First-principles data

Compound & Space group & Method & Remark & Result & experiment \\
\hline
SrCu2Zn & R-3m & r²SCAN & - & elastic tensor component C11 126 GPa; elastic tensor component C12 56.5 GPa; elastic tensor component C13 20.7 GPa; elastic tensor component C33 85.4 GPa; elastic tensor component C44 12.2 GPa; elastic tensor component C14 2.1 GPa & - \\
SnRb2P2 & Ibam & r²SCAN+rVV10 & - & energy above hull (E_hull) 11 meV/atom; E_coh per atom 2.93 eV per atom; mass per unit volume 3.49 g cm⁻³; ΔEf with SOC -0.482 eV per atom & - \\
Sc4Co2NiIr & R-3m & r²SCAN & - & net magnetization 0.13 T; spin polarization at EF 49 % & - \\
Pd2Ni3Ta & Cmmm & r²SCAN & - & Drude plasma energy ħΩ_p 3.61 eV; Fermi velocity vF (rms) 3.66 ×10⁵ m/s; ρ0λ product 15.4 ×10⁻¹⁶ Ω m²; minimum plasma frequency 2.89 eV; largest principal value of ωp 4.08 eV; ρλ product along the best axis 12.3 ×10⁻¹⁶ Ω m² & - \\
Sn2Fe2Sr & Pmmn & r²SCAN & - & PDOS(EF) of strontium 4d orbitals per eV per atom of Sr 0.31; PDOS(EF) of iron 3d orbitals per eV per atom of Fe 0.86; PDOS(EF) of tin 5s orbitals per eV per atom of Sn 0.025; PDOS(EF) of tin 5p orbitals per eV per atom of Sn 0.28 & - \\
ZnPd3Sr2 & P63/mmc & r²SCAN & metallic, and in good metals electrons carry most of the heat & K/G 2.80; longitudinal sound velocity 3.84 km s⁻¹; transverse wave speed cT 1.89 km s⁻¹; average sound velocity 2.12 km s⁻¹; Debye temperature θD 231 K; glass limit of κ_lat 0.57 W/(m K) & - \\
La6InAl & P4/mmm & r²SCAN & - & L* value 86; a* (CIELAB colour) -1; CIE 1976 b* coordinate 2; CIELAB chroma C* 3 & - \\
K3BS3 & P21/c & r²SCAN+rVV10 & - & mh at 14° to the (001) plane normal 1.2 m_0; effective hole mass along a direction 14° from the a axis 7.1 m_0; b-axis hole mass mh,b 9.2 m_0 & - \\
AgRhY & P63/mmc & r²SCAN & - & average net Bader charge per Y atom 1.67 e; average net Bader charge per Rh atom -1.25 e; average net Bader charge per Ag atom -0.41 e & - \\
YBa2O4 & I4/mmm & r²SCAN & - & magnetic ordering temperature in the mean-field approximation 310 K; Curie–Weiss θ 310 K; magnon band width 617 meV & - \\
YCaB12 & Fm-3m & r²SCAN & - & PDOS(EF) of calcium 3d orbitals per eV per atom of Ca 0.088; PDOS(EF) of yttrium 4d orbitals per eV per atom of Y 0.38; PDOS(EF) of boron 2p orbitals per eV per atom of B 0.038 & - \\
Sb2O3 & C2/m & r²SCAN+rVV10 shifted to the HSE06 gap & - & static refractive index n(0) 2.23; ε_inf 4.97; refractive index n (λ = 589 nm) 2.39; optical birefringence (λ → ∞) 0.368; birefringence value (Δn) at λ = 589 nm 0.563; Abbe number (νd) 8.4 & Sb2O3 (phase not stated): refractive index = 2.29 (at 589 nm, 6-coordinate polymorph); Sb2O3 (valentinite, Pccn): size of the birefringence = 0.17 (single crystal) \\
AuTi3O & Pm-3m & r²SCAN & - & 3d-projected electron count per Ti site in the occupied bands 2.9; occupied Ti 3d band centre relative to EF -1.93 eV; 5d-projected electron count per Au site in the occupied bands 9.5; occupied Au 5d band centre relative to EF -5.34 eV; 2p-projected electron count per O site in the occupied bands 4.9; occupied O 2p band centre relative to EF -8.09 eV & - \\
InZr6C & R-3 & r²SCAN & - & elastic tensor component C11 171 GPa; elastic tensor component C12 73.9 GPa; elastic tensor component C13 69.5 GPa; elastic tensor component C33 190 GPa; elastic tensor component C44 45.6 GPa; elastic tensor component C14 7.5 GPa & - \\
BaPd2In9 & P6/mmm & r²SCAN & - & unscreened plasma energy of the conduction electrons 4.07 eV; lowest unscreened intraband plasma energy over electric-field directions 4.00 eV; position of the lowest plasmon resonance 11.18 eV; LSPR quality factor −ε′/ε″ (λ = 633 nm) 0.84; total solar absorptance of an opaque surface 27 %; T_vis of a 10 nm film 18 % & - \\
CuRuSc2 & P4/mmm & r²SCAN & metallic, and in good metals electrons carry most of the heat & K/G 2.26; longitudinal sound velocity 5.39 km s⁻¹; transverse wave speed cT 2.84 km s⁻¹; average sound velocity 3.18 km s⁻¹; Debye temperature θD 370 K; glass limit of κ_lat 0.94 W/(m K) & - \\